At the r2SCAN + T-matrix and Boltzmann transport level, a vanadium substitutional on Si in 4H-silicon carbide (4H polytype, quasi-cubic (k) Si site, charge -1, 2 unpaired electrons, no free-carrier scattering, averaged over directions) (remark: this method missed its lab check on dopants that give free carriers; the defect's scattering is probably a little low; leaves out scattering by the defect's spin or reorientation) shows a number density of defects degrading the 300 K lattice thermal conductivity by 10% of 4.7e+18 per cm³ and a number density of defects degrading the 300 K lattice thermal conductivity by 50% of 1.1e+20 per cm³.
According to r2SCAN + T-matrix and Boltzmann transport, a Ni interstitial in wurtzite aluminum nitride (neutral, averaged over directions) (remark: this method missed its lab check) has a number density of defects degrading the 300 K lattice thermal conductivity by 10% of 4.2e+18 per cm³ and a number density of defects degrading the 300 K lattice thermal conductivity by 50% of 7.1e+19 per cm³.
According to PBEsol (partly with r2SCAN force constants) + T-matrix and Boltzmann transport, a vacancy on O's site in beta-Ga2O3 (C2/m) (fourfold O site, charge +2, no free-carrier scattering, averaged over directions) (remark: the same calculation in r2SCAN missed its lab check on dopants that give free carriers; the defect's scattering is probably a little low; a lower structure may have been missed; this charge state may not be the stable one) has a number density of defects degrading the 300 K lattice thermal conductivity by 10% of 4.6e+19 per cm³ and a number density of defects degrading the 300 K lattice thermal conductivity by 50% of 7.5e+20 per cm³.
At the r2SCAN + T-matrix and Boltzmann transport level, a vacancy on the Al sublattice of zinc-blende aluminum antimonide (charge -3, no free-carrier scattering) (remark: this method missed its lab check on dopants that give free carriers; the defect's scattering is probably a little low; the change in the bonds probably reaches beyond the atoms calculated; a lower structure may have been missed; this charge state may not be the stable one) shows a number density of defects degrading the 300 K lattice thermal conductivity by 10% of 1.8e+18 per cm³ and a number density of defects degrading the 300 K lattice thermal conductivity by 50% of 2.8e+19 per cm³.
According to r2SCAN + T-matrix and Boltzmann transport, a Fe interstitial in zinc-blende gallium(III) arsenide (F-43m, #216) (charge +1, 3 unpaired electrons, no free-carrier scattering) (remark: this method missed its lab check on dopants that give free carriers; the defect's scattering is probably a little low; leaves out scattering by the defect's spin or reorientation) has a number density of defects degrading the 300 K lattice thermal conductivity by 10% of 5.8e+18 per cm³ and a number density of defects degrading the 300 K lattice thermal conductivity by 50% of 1.3e+20 per cm³.
At the PBEsol (partly with r2SCAN force constants) + T-matrix and Boltzmann transport level, a F substitutional on O in rutile germanium oxide (P42/mnm, #136) (charge +1, no free-carrier scattering, averaged over directions) (remark: the same calculation in r2SCAN missed its lab check on dopants that give free carriers; the defect's scattering is probably a little low) shows a number density of defects degrading the 300 K lattice thermal conductivity by 10% of 1.2e+20 per cm³.
According to HSE06 (partly with r2SCAN force constants) + T-matrix and Boltzmann transport, a vacancy on O's site in ZnInGaO4 (R3m) (ordered model, (3 Ga + 1 Zn)-coordinated O site, neutral, averaged over directions) (remark: the same calculation in r2SCAN missed its lab check; the real, disordered material conducts heat much less well; a lower structure may have been missed; this charge state may not be the stable one) has a number density of defects degrading the 300 K lattice thermal conductivity by 10% of 5.6e+19 per cm³.
According to PBEsol (partly with r2SCAN force constants) + T-matrix and Boltzmann transport, substitutional Re in diamond cubic silicon (charge -1, no free-carrier scattering) (remark: the same calculation in r2SCAN missed its lab check on dopants that give free carriers; from a small supercell, whose images affect the defect strongly) has a number density of defects degrading the 300 K lattice thermal conductivity by 10% of 1.7e+18 per cm³ and a number density of defects degrading the 300 K lattice thermal conductivity by 50% of 4.6e+19 per cm³.
At the r2SCAN + T-matrix and Boltzmann transport level, a B interstitial in zinc-blende Ge0.5Si0.5 (ordered model, charge +1, no free-carrier scattering) (remark: this method missed its lab check on dopants that give free carriers; the real, disordered material conducts heat much less well) shows a number density of defects degrading the 300 K lattice thermal conductivity by 10% of 1.1e+19 per cm³ and a number density of defects degrading the 300 K lattice thermal conductivity by 50% of 2.4e+20 per cm³.
According to PBEsol (partly with r2SCAN force constants) + T-matrix and Boltzmann transport, a N interstitial in rock-salt magnesia (charge -1, no free-carrier scattering) (remark: the same calculation in r2SCAN missed its lab check on dopants that give free carriers; the defect's scattering is probably a little low; rough, as an atom is too loosely held to be harmonic) has a number density of defects degrading the 300 K lattice thermal conductivity by 10% of 1.2e+19 per cm³ and a number density of defects degrading the 300 K lattice thermal conductivity by 50% of 1.6e+20 per cm³.
According to r2SCAN + T-matrix and Boltzmann transport, H on N's site in BN (F-43m) (charge -2, H relaxed off the site, like an interstitial beside a vacancy, no free-carrier scattering) (remark: this method missed its lab check on dopants that give free carriers; the defect's scattering is probably a little low) has a number density of defects degrading the 300 K lattice thermal conductivity by 10% of 5.5e+18 per cm³ and a number density of defects degrading the 300 K lattice thermal conductivity by 50% of 7.2e+19 per cm³.
According to PBEsol (partly with r2SCAN force constants) + T-matrix and Boltzmann transport, C on N's site in β-Si3N4 (P63/m) (2c (on the threefold axis) N site, neutral, 1 unpaired electron, averaged over directions) (remark: the same calculation in r2SCAN missed its lab check; leaves out scattering by the defect's spin or reorientation; this method makes the pure crystal's conductivity far too high; a defect's relative effect may be much too large) has a number density of defects degrading the 300 K lattice thermal conductivity by 10% of 6.9e+19 per cm³.
According to r2SCAN + T-matrix and Boltzmann transport, interstitial P in cubic BAs (F-43m) (charge -1, no free-carrier scattering) (remark: this method missed its lab check on dopants that give free carriers) has a number density of defects degrading the 300 K lattice thermal conductivity by 10% of 3.6e+17 per cm³ and a number density of defects degrading the 300 K lattice thermal conductivity by 50% of 3.8e+18 per cm³.
According to r2SCAN + T-matrix and Boltzmann transport, a Hf substitutional on In in zinc-blende indium(III) arsenide (F-43m, #216) (charge +1, no free-carrier scattering) (remark: this method missed its lab check on dopants that give free carriers; the defect's scattering is probably a little low; the host's gap nearly or wholly closes in this functional) has a number density of defects degrading the 300 K lattice thermal conductivity by 10% of 1.8e+19 per cm³ and a number density of defects degrading the 300 K lattice thermal conductivity by 50% of 2.6e+20 per cm³.
At the r2SCAN + T-matrix and Boltzmann transport level, Mo on Al's site in alpha-Al2O3 (R-3c) (charge +3, no free-carrier scattering, averaged over directions) (remark: this method missed its lab check on dopants that give free carriers; the defect's scattering is probably a little low; may not be converged in the phonon mesh) shows a number density of defects degrading the 300 K lattice thermal conductivity by 10% of 1.6e+19 per cm³ and a number density of defects degrading the 300 K lattice thermal conductivity by 50% of 2.6e+20 per cm³.
At the PBEsol (partly with r2SCAN force constants) + T-matrix and Boltzmann transport level, a Sb substitutional on P in zinc-blende boron phosphide (F-43m, #216) (neutral) (remark: the same calculation in r2SCAN missed its lab check) shows a number density of defects degrading the 300 K lattice thermal conductivity by 10% of 9.9e+17 per cm³ and a number density of defects degrading the 300 K lattice thermal conductivity by 50% of 2.7e+19 per cm³.